When Ca4PdGe [C2/c] is calculated with r²SCAN, the imaginary part of the dielectric constant due to interband transitions at 3 eV is 5.7 and the imaginary part of the dielectric constant due to interband transitions at 5 eV is 4.2. When Ca4Ag3Sn [Pmm2] is calculated with r²SCAN, the imaginary part of the dielectric constant due to interband transitions at 3 eV is 4.3 and the imaginary part of the dielectric constant due to interband transitions at 5 eV is 3.8. We ran r²SCAN on tetragonal Mg14InAl [No. 123] and found that its imaginary part of the dielectric constant due to interband transitions at 3 eV is 3.2 and its imaginary part of the dielectric constant due to interband transitions at 5 eV is 0.64. We ran r²SCAN on tetragonal ZrTi4Ni [No. 123] and found that its imaginary part of the dielectric constant due to interband transitions at 0.5 eV is 87, its imaginary part of the dielectric constant due to interband transitions at 0.75 eV is 60, its imaginary part of the dielectric constant due to interband transitions at 1 eV is 51, its imaginary part of the dielectric constant due to interband transitions at 1.25 eV is 44, its imaginary part of the dielectric constant due to interband transitions at 1.5 eV is 33 and its imaginary part of the dielectric constant due to interband transitions at 2 eV is 20. When monoclinic TiPt8Zn2 [No. 12] is calculated with r²SCAN, the imaginary part of the dielectric constant due to interband transitions at 3 eV is 18 and the imaginary part of the dielectric constant due to interband transitions at 5 eV is 6.0. We ran r²SCAN on tetragonal RhAu2Zn5 [No. 139] and found that its imaginary part of the dielectric constant due to interband transitions at 0.5 eV is 36, its imaginary part of the dielectric constant due to interband transitions at 0.75 eV is 33, its imaginary part of the dielectric constant due to interband transitions at 1 eV is 23, its imaginary part of the dielectric constant due to interband transitions at 1.25 eV is 22, its imaginary part of the dielectric constant due to interband transitions at 1.5 eV is 21 and its imaginary part of the dielectric constant due to interband transitions at 2 eV is 14. We ran r²SCAN+rVV10 on tetragonal Ag2ZnAlSe4 [No. 82] and found that its imaginary part of the dielectric constant due to interband transitions at 0.5 eV is 16, its imaginary part of the dielectric constant due to interband transitions at 0.75 eV is 5.1, its imaginary part of the dielectric constant due to interband transitions at 1 eV is 4.8, its imaginary part of the dielectric constant due to interband transitions at 1.25 eV is 5.0, its imaginary part of the dielectric constant due to interband transitions at 1.5 eV is 1.5 and its imaginary part of the dielectric constant due to interband transitions at 2 eV is 0.84. When rhombohedral Ti6BiN [No. 166] is calculated with r²SCAN, the imaginary part of the dielectric constant due to interband transitions at 3 eV is 11 and the imaginary part of the dielectric constant due to interband transitions at 5 eV is 8.6. When ZrTaNb2 [Fm-3m] is calculated with r²SCAN, the imaginary part of the dielectric constant due to interband transitions at 3 eV is 17 and the imaginary part of the dielectric constant due to interband transitions at 5 eV is 16. We ran r²SCAN on orthorhombic Ni5Al3Ge2 [No. 63] and found that its imaginary part of the dielectric constant due to interband transitions at 3 eV is 11 and its imaginary part of the dielectric constant due to interband transitions at 5 eV is 13. We ran r²SCAN on Ti4PdAg [P4/mmm] and found that its imaginary part of the dielectric constant due to interband transitions at 0.5 eV is 57, its imaginary part of the dielectric constant due to interband transitions at 0.75 eV is 36, its imaginary part of the dielectric constant due to interband transitions at 1 eV is 31, its imaginary part of the dielectric constant due to interband transitions at 1.25 eV is 27, its imaginary part of the dielectric constant due to interband transitions at 1.5 eV is 34 and its imaginary part of the dielectric constant due to interband transitions at 2 eV is 31. When orthorhombic Sc6Ni5Zn [No. 65] is calculated with r²SCAN, the imaginary part of the dielectric constant due to interband transitions at 0.5 eV is 52, the imaginary part of the dielectric constant due to interband transitions at 0.75 eV is 23, the imaginary part of the dielectric constant due to interband transitions at 1 eV is 13, the imaginary part of the dielectric constant due to interband transitions at 1.25 eV is 8.9, the imaginary part of the dielectric constant due to interband transitions at 1.5 eV is 5.6 and the imaginary part of the dielectric constant due to interband transitions at 2 eV is 6.6. We ran r²SCAN on LiPd5Tl2 [I4/mmm] and found that its imaginary part of the dielectric constant due to interband transitions at 3 eV is 9.6 and its imaginary part of the dielectric constant due to interband transitions at 5 eV is 5.1. When orthorhombic YPdIn4 [No. 63] is calculated with r²SCAN, the imaginary part of the dielectric constant due to interband transitions at 3 eV is 14 and the imaginary part of the dielectric constant due to interband transitions at 5 eV is 5.5. When B19 AuCd [Pmma] is calculated with r²SCAN, the imaginary part of the dielectric constant due to interband transitions at 3 eV is 3.6 and the imaginary part of the dielectric constant due to interband transitions at 5 eV is 3.1. When orthorhombic BaCu2Ge [No. 59] is calculated with r²SCAN, the imaginary part of the dielectric constant due to interband transitions at 3 eV is 9.8 and the imaginary part of the dielectric constant due to interband transitions at 5 eV is 6.1.